Computed values

AgCu2Al2 (P4/mbm), (100) surface, 10.7 Å film
functional: PBEsol+D3
remark: doubtful: it includes the strain energy of another functional's geometry
surface energy: 1.80 J/m²

Al4NiPtRu2 (110) surface (No. 123), t_film = 8.5 Å
functional: vdW-DF3-opt1
remark: doubtful: it includes the strain energy of another functional's geometry
surface energy: 2.09 J/m²